First-principles data

At the r2SCAN level, a Ga atom (bonded to 4 O; 3.37 Å from the defect) at interstitial H (charge -1; as a hydroxyl; nearest metals Ga at 2.3 Å, Zn at 2.4 Å, Zn at 2.6 Å, Zn at 2.7 Å and Zn at 2.9 Å) in amorphous gallium zinc oxide with an atomic Ga:Zn ratio of 1:1 (remark: not checked against measurements; a learned potential made the glass; metals trap two of the electrons; without the cell's charged background, about 0.2 eV higher per unit of positive charge; with the core hole its sign may differ) shows an initial-state Ga 1s core-level shift (CLS) from the mean Ga binding energy in the defect-free film of -0.30 eV and a Ga 1s binding energy shift without final-state effects, relative to the same atom in the absence of the defect of 0.04 eV.
At the r2SCAN level, a Ga atom (bonded to 4 O; 2.91 Å from the defect) at an O vacancy holding one H (charge -1; as H on metal; the missing O was bonded to 3 Ga; nearest metals Ga at 1.9 Å, Ga at 2.2 Å, Ga at 2.5 Å, Ga at 2.5 Å and Ga at 2.9 Å) in amorphous indium gallium oxide with an atomic In:Ga ratio of 1:2 (remark: not checked against measurements; a learned potential made the glass; metals trap two of the electrons, and in HSE06 such forms are almost never as stable as charge +1; includes a lasting rearrangement of the glass; without the cell's charged background, about 0.2 eV higher per unit of positive charge; with the core hole its sign may differ) shows an initial-state Ga 1s core-level shift (CLS) from the mean Ga binding energy in the defect-free film of -0.28 eV and a Ga 1s binding energy shift without final-state effects, relative to the same atom in the absence of the defect of 0.07 eV.
At the r2SCAN level, a Ga atom (bonded to 4 O; 3.41 Å from the defect) at interstitial H (charge +1; as a hydroxyl; nearest metals Ga at 2.4 Å, Ga at 2.6 Å, In at 2.7 Å, Ga at 2.8 Å and Ga at 3.0 Å) in amorphous indium gallium zinc oxide with an atomic ratio of In:Ga:Zn = 2:3:1 (remark: not checked against measurements; a learned potential made the glass; without the cell's charged background, about 0.2 eV higher per unit of positive charge; with the core hole its sign may differ) shows an initial-state Ga 1s core-level shift (CLS) from the mean Ga binding energy in the defect-free film of 0.34 eV and a Ga 1s binding energy shift without final-state effects, relative to the same atom in the absence of the defect of 0.03 eV.
According to r2SCAN, a Ga atom (bonded to 4 O; 3.53 Å from the defect) at an O vacancy (charge +2; the missing O was bonded to 1 Ga and 3 Zn; nearest metals Zn at 2.5 Å, Zn at 2.7 Å, Zn at 2.8 Å, Zn at 2.9 Å and Ga at 3.0 Å) in amorphous gallium zinc oxide with an atomic Ga:Zn ratio of 1:2 (remark: not checked against measurements; a learned potential made the glass; includes a lasting rearrangement of the glass; without the cell's charged background, about 0.2 eV higher per unit of positive charge; with the core hole its sign may differ) has an initial-state Ga 1s core-level shift (CLS) from the mean Ga binding energy in the defect-free film of -0.02 eV and a Ga 1s binding energy shift without final-state effects, relative to the same atom in the absence of the defect of -0.09 eV.
According to r2SCAN, a Ga atom (bonded to 5 O; 3.52 Å from the defect) at an O vacancy holding one H (charge -1; as H on metal; the missing O was bonded to 1 In and 2 Ga; nearest metals Ga at 1.7 Å, In at 1.8 Å, Ga at 2.2 Å, Ga at 3.2 Å and Ga at 3.3 Å) in amorphous indium gallium oxide with an atomic In:Ga ratio of 1:5 (remark: not checked against measurements; a learned potential made the glass; metals trap two of the electrons, and in HSE06 such forms are almost never as stable as charge +1; without the cell's charged background, about 0.2 eV higher per unit of positive charge; with the core hole its sign may differ) has an initial-state Ga 1s core-level shift (CLS) from the mean Ga binding energy in the defect-free film of -0.38 eV and a Ga 1s binding energy shift without final-state effects, relative to the same atom in the absence of the defect of -0.14 eV.
According to r2SCAN, a Ga atom (with a share of the trapped electrons; neighbours O at 1.85, 1.91 and 1.97 Å; nearest metal Zn at 2.51 Å; 4.21 Å from the defect) at interstitial H (charge -1; as a hydroxyl; nearest metals Ga at 2.4 Å, Ga at 2.6 Å, Zn at 2.6 Å, Ga at 2.7 Å and Zn at 2.9 Å) in amorphous gallium zinc oxide with an atomic Ga:Zn ratio of 5:1 (remark: not checked against measurements; a learned potential made the glass; metals trap two of the electrons; includes a lasting rearrangement of the glass; without the cell's charged background, about 0.2 eV higher per unit of positive charge; with the core hole its sign may differ) has an initial-state Ga 1s core-level shift (CLS) from the mean Ga binding energy in the defect-free film of 0.19 eV and a Ga 1s binding energy shift without final-state effects, relative to the same atom in the absence of the defect of 0.20 eV.
According to r2SCAN, a Ga atom (bonded to 4 O; 3.05 Å from the defect) at interstitial H (charge +1; as a hydroxyl; nearest metals Ga at 2.3 Å, Zn at 2.6 Å, Zn at 2.6 Å, Ga at 3.1 Å and Zn at 3.1 Å) in amorphous Ga-Zn oxide (Ga:Zn = 2:1) (remark: not checked against measurements; a learned potential made the glass; without the cell's charged background, about 0.2 eV higher per unit of positive charge; with the core hole its sign may differ) has an initial-state Ga 1s core-level shift (CLS) from the mean Ga binding energy in the defect-free film of -0.27 eV and a Ga 1s binding energy shift without final-state effects, relative to the same atom in the absence of the defect of -0.03 eV.
According to r2SCAN, a Ga atom (bonded to 6 O; 3.05 Å from the defect) at an O vacancy holding one H (charge +1; as H on metal; the missing O was bonded to 3 Ga; nearest metals Ga at 1.9 Å, Ga at 2.1 Å, Ga at 2.1 Å, Ga at 3.0 Å and Ga at 3.2 Å) in Ga₂O₃ (amorphous) (remark: not checked against measurements; a learned potential made the glass; without the cell's charged background, about 0.2 eV higher per unit of positive charge; with the core hole its sign may differ) has an initial-state Ga 1s core-level shift (CLS) from the mean Ga binding energy in the defect-free film of -0.22 eV and a Ga 1s binding energy shift without final-state effects, relative to the same atom in the absence of the defect of 0.10 eV.
At the r2SCAN level, a Ga atom (bonded to 4 O; to 5 O without the defect; 2.40 Å from the defect) at an O vacancy (charge 0; the missing O was bonded to 3 Ga and 1 Zn; nearest metals Ga at 1.4 Å, Ga at 1.8 Å, Ga at 2.4 Å, Zn at 2.5 Å and Ga at 3.7 Å) in amorphous indium gallium zinc oxide with an atomic ratio of In:Ga:Zn = 1:4:1 (remark: not checked against measurements; a learned potential made the glass; with the core hole its sign may differ) shows an initial-state Ga 1s core-level shift (CLS) from the mean Ga binding energy in the defect-free film of 0.06 eV and a Ga 1s binding energy shift without final-state effects, relative to the same atom in the absence of the defect of 0.10 eV.
According to r2SCAN, a Ga atom (bonded to 4 O and 1 H; to 4 O without the defect; 1.72 Å from the defect) at an O vacancy holding one H (charge +1; as H on metal; the missing O was bonded to 1 In, 1 Ga and 1 Zn; nearest metals Ga at 1.8 Å, Zn at 1.9 Å, In at 2.3 Å, Ga at 3.2 Å and Ga at 3.5 Å) in amorphous In-Ga-Zn oxide (In:Ga:Zn = 3:2:1) (remark: not checked against measurements; a learned potential made the glass; without the cell's charged background, about 0.2 eV higher per unit of positive charge; with the core hole its sign may differ) has an initial-state Ga 1s core-level shift (CLS) from the mean Ga binding energy in the defect-free film of 0.38 eV and a Ga 1s binding energy shift without final-state effects, relative to the same atom in the absence of the defect of 0.54 eV.
At the r2SCAN level, a Ga atom (bonded to 5 O; 3.56 Å from the defect) at interstitial H (charge +1; as a hydroxyl; nearest metals Ga at 2.3 Å, In at 2.6 Å, Ga at 2.8 Å, Ga at 2.8 Å and Ga at 2.9 Å) in amorphous indium gallium zinc oxide with an atomic ratio of In:Ga:Zn = 1:2:1 (remark: not checked against measurements; a learned potential made the glass; without the cell's charged background, about 0.2 eV higher per unit of positive charge; with the core hole its sign may differ) shows an initial-state Ga 1s core-level shift (CLS) from the mean Ga binding energy in the defect-free film of 0.24 eV and a Ga 1s binding energy shift without final-state effects, relative to the same atom in the absence of the defect of 0.01 eV.